DFT results

Q: What does transition-state theory on optB88-vdW//r²SCAN+rVV10 (no better than guessing on published processes) give for the initial uptake of bis(ethylbenzene)molybdenum with no inhibitor on bare Mo(110) versus hydroxylated monoclinic ZrO2(-111), with 4.5 bridging OH per nm² (precursor at 10 Pa) (remark: r2SCAN+rVV10 missed its lab check on sticking probabilities; first steps on ideal surfaces, not a film's selectivity; the limits are for a further step that takes 1 s or no time; this approach missed its lab check on selectivity; uptake on Mo(110) may be too high; uptake on ZrO2 is rough)?
A: The lower limit of log10 of the uptake rate on Mo(110) over that on ZrO2 (150 °C) is 5.6, the lower limit of log10 of the uptake rate on Mo(110) over that on ZrO2 (250 °C) is 5.6, the lower limit of log10 of the uptake rate on Mo(110) over that on ZrO2 (350 °C) is 5.6, the upper limit of log10 of the uptake rate on Mo(110) over that on ZrO2 (150 °C) is 9.4, the upper limit of log10 of the uptake rate on Mo(110) over that on ZrO2 (250 °C) is 9.8 and the upper limit of log10 of the uptake rate on Mo(110) over that on ZrO2 (350 °C) is 9.0.